First-principles data

According to DFT-PBEsol, the (001) surface of YZn2Ge2 in Cmcm (6.0 Å film) has a γ$_{surf}$ of 1.3 J/m^2.
At the HSEsol level, the (110) Al$_{2}$CO surface in I-42d, No. 122 (4.7 Å film) (remark: doubtful: it includes the strain energy of another functional's geometry) shows a γ$_{surf}$ of 2.2 J/m^2.
According to DFT (LDA), the (0001) Ca$_{2}$Mg$_{4}$Zn surface in R-3m, No. 166 (7.4 Å film) has a γ$_{surf}$ of 0.7 J/m^2.
According to DFT-PBEsol, the (001) surface of NbO2 in P21/c (7.6 Å film) has a γ$_{surf}$ of 1.3 J/m^2.
According to MACE-MPA-0 (machine-learned potential), the (110) orthorhombic PtSi surface in Pnma, No. 62 (4.5 Å film) has a γ$_{surf}$ of 1.3 J/m^2.
According to DFT-r2SCAN, the (001) Au$_{5}$In$_{2}$ surface in C2/c, No. 15 (11.3 Å film) (remark: doubtful: it includes the strain energy of another functional's geometry) has a γ$_{surf}$ of 0.8 J/m^2.
At the DFT-r2SCAN level, the (100) KBiO$_{2}$ surface in C2/c, No. 15 (6.4 Å film) shows a γ$_{surf}$ of 0.5 J/m^2.
According to DFT-r2SCAN, the (110) MnNi$_{2}$Ga$_{3}$ surface in P4/mmm, No. 123 (7.7 Å film) has a γ$_{surf}$ of 1.2 J/m^2.